Calculated properties

| compound | symmetry | case | theory | remark | result |
|---|---|---|---|---|---|
| clean (111) surface of copper | - | C atom (bonded to 3 H and N; one of 4 alike) of intact adsorbed Zr(NEtMe)4, surface coverage 0.67 nm⁻² | PBEsol ΔSCF on r²SCAN+rVV10 geometries | not checked against measurements | core-level C 1s binding-energy shift (relative to C bonded to 3 H and N in gaseous Zr(NEtMe)4, a mean over 4 such atoms, after adding the adsorbate-free surface's work function) -0.61 eV |
| cubic BP | - | yttrium substitutional on boron, off-centre Y configuration, q = +2, n_def = 1 × 10^20 cm^-3, phonon–electron scattering omitted | r²SCAN + T-matrix and Boltzmann transport | this method missed its lab check on dopants that give free carriers; rough, as its electronic state depends on the k-points; rough, as an atom is too loosely held to be harmonic; sensitive to a small gap between the defect's levels; its structure depends on the supercell's size | mode-averaged phonon-defect scattering rate at ν = 1.5 THz 0.94 ns⁻¹; mode-averaged phonon-defect scattering rate at ν = 2 THz 3.7 ns⁻¹; mode-averaged phonon-defect scattering rate at ν = 3 THz 250 ns⁻¹; mode-averaged phonon-defect scattering rate at ν = 4 THz 200 ns⁻¹; mode-averaged phonon-defect scattering rate at ν = 6 THz 120 ns⁻¹; mode-averaged phonon-defect scattering rate at ν = 8 THz 190 ns⁻¹ |
| bare Mo(110) | - | C atom (bonded to H, 2 C and Ru; one of 3 alike) of intact adsorbed (benzene)(1,3-cyclohexadiene)ruthenium, coverage 0.89 per nm² | r²SCAN ΔSCF on r²SCAN+rVV10 geometries | its lab check passed, but had no case like this; partly dissociated, with a bond stretched by over 18%; a charge-transfer final state, so the main line may lie higher | binding energy of the C 1s photoemission line (zero at the Fermi level, calibrated using one measured line) 284.35 eV |
| dissociation of adsorbed CH3N(CH)CH3 into adsorbed CH3N(CH)CH2 and H on the Al/Ru-terminated RuAl(110) surface | - | - | RPBE//rev-vdW-DF2 | not checked against measurements | ΔE_rxn (species adsorbed separately) -0.20 eV |
| ferroelectric LiTaO3 | R3c | Mn on Ta's site | DFT-HSE06 | a charge may not be stable; a further charge may be stable; this method missed its lab check | lowest stable charge state q -3 e |
| InP | F-43m | ordered alloy with Al substituting for 1 of 8 In atoms, electrically neutral F-43m cell of In7AlP8, tensile test along [111], fully relaxed apart from the imposed strain | HSE06 on r²SCAN geometries | not checked against measurements; a rough estimate, from a coarse k-mesh; earlier instabilities weren't tested | tensile σ_ideal (estimated at r2SCAN ε_peak) 13.1 GPa |
| amorphous In-Ga-Zn oxide (In:Ga:Zn = 1:1:4) | - | O atom (bonded to 2 In and 2 Zn; 3.44 Å from the defect) at an O vacancy (charge 0; the missing O was bonded to 2 In and 2 Zn; nearest metals In at 1.5 Å, Zn at 1.8 Å, Zn at 2.2 Å, Ga at 3.0 Å and In at 3.1 Å) | DFT-r2SCAN | such values missed their lab check; a learned potential made the glass | ¹⁷O quadrupole coupling C_Q (eQV_zz/h) -4.11 MHz; EFG tensor asymmetry 0.60 |
| amorphous indium gallium zinc oxide with an atomic ratio of In:Ga:Zn = 3:1:2 | - | Ga atom (bonded to 4 O; 3.31 Å from the defect) at an O vacancy holding one H (charge -1; as H on metal; the missing O was bonded to 1 In and 2 Zn; nearest metals Zn at 1.8 Å, In at 1.9 Å, Zn at 1.9 Å, In at 3.1 Å and Ga at 3.5 Å) | HSE06 on r²SCAN geometries | such values missed their lab check; a learned potential made the glass; it may ionize in a larger cell; metals trap two of the electrons, and in HSE06 such forms are almost never as stable as charge +1 | ⁷¹Ga quadrupole coupling C_Q (eQV_zz/h) 19.7 MHz |
| oxygen vacancy near the a-ZrO2/a-SiO2 interface | - | 3-coordinated site (all Zr) in amorphous ZrO2, 5.7 Å away from interface 2 | TASK | one site in one model; the same calculation in HSE06 missed its lab check | thermodynamic transition level ε(+1/0) relative to the valence band maximum of amorphous ZrO2 3.14 eV |
| hexagonal SiC | P6_3mc | substitutional Cl on the C site at the Si core of the basal 30° Shockley partial dislocation, 4H polytype, Burgers vector 1/3⟨1-100⟩, line along ⟨11-20⟩, glide plane (0001), core structure: glide set, with its core atoms paired along the line, one defect per 12.3 Å of line | DFT-r2SCAN | this method missed its lab check in Si | binding energy to the dislocation in charge state +3 (positive = attractive) 1.01 eV; binding energy to the dislocation in charge state +2 (positive = attractive) 1.05 eV; binding energy to the dislocation in charge state +1 (positive = attractive) 1.45 eV; binding energy to the dislocation in charge state 0 (positive = attractive) 1.42 eV; binding energy to the dislocation in charge state -1 (positive = attractive) 1.42 eV |
| Mn substituting for Co at the coincidence interface of Si-terminated CoSi2(111) with N-terminated wurtzite AlN(000-1) | - | areal solute density 1/1.10 nm⁻², commensurate 9:13 surface cells, θ = 13.9°, ε(AlN) = 0.7%, 0.7% | DFT-r2SCAN | not checked against measurements; an idealized interface, with no sites tried inside the AlN; the conductor would break within itself first | free-surface segregation energy (substitutional, bulk CoSi2 reference, solute on the CoSi2 fracture face, negative = binding) -0.57 eV |
| diamond cubic Si | - | interstitial iron atom complexed with substitutional gold, charge 0, spin 3/2, about Cs symmetry, nucleus: Si with 4 Si at 2.34 to 2.35 Å, 4.74 Å from the atom with the most spin, mean of 2 alike | DFT-HSE06 | the isotropic part lacks core polarization | weakest principal silicon-29 hyperfine coupling -4.67 MHz; middle principal silicon-29 HFC value by magnitude -4.84 MHz; ²⁹Si A-tensor eigenvalue of greatest magnitude -8.00 MHz |
| (100) LiF surface | - | ligand transfer F* + HCOOH → HCOO* + HF, which hands HCOO to a top Li atom (originally bonded to 5 F), in-plane supercell area: 1.18 nm2 | r²SCAN+rVV10 | - | ΔZPE_ads (before reaction) 0.01 eV |
| amorphous Ga-Zn-O with Ga:Zn = 1:2 | - | O atom (neighbours Zn at 1.94 Å (which has 4 O), Ga at 1.95 Å (5 O), Zn at 2.00 Å (5 O), Zn at 2.06 Å (5 O)), defect-free quenched configuration #3, spectral broadening 1 eV, measured ZnO peak used as the energy calibration standard | r²SCAN with a full core hole | not checked against measurements; a learned potential made the glass | cross section at the 1st of 2 maxima in the O K-edge NEXAFS spectrum 1.23 Mb; σ_peak (O K-edge, 2nd of 2 peaks) 0.76 Mb |
| amorphous indium gallium zinc oxide with an atomic ratio of In:Ga:Zn = 3:2:1 | - | Ga atom (bonded to 4 O; 3.64 Å from the defect) at an O vacancy (charge +2; the missing O was bonded to 2 In, 1 Ga and 1 Zn; nearest metals Ga at 2.0 Å, In at 2.1 Å, Zn at 2.2 Å, In at 2.2 Å and In at 3.4 Å) | LAK on r²SCAN geometries | such values missed their lab check; a learned potential made the glass | ⁷¹Ga quadrupole coupling C_Q (eQV_zz/h) 13.6 MHz |
| the reaction H2O2* → 2 OH* on Ir(111) precovered with 9.7 O per nm² | - | 1.03 nm² cell | r²SCAN+rVV10//rev-vdW-DF2 | the same calculation in rev-vdW-DF2 missed its lab check on clean surfaces' barriers; a structure isn't fully relaxed; the layer rearranges into a higher form than its reference, and a lower one may exist; the search may have missed a lower arrangement of the layer | transition-state energy relative to that on the clean surface, both referenced to the gas phase 0.39 eV |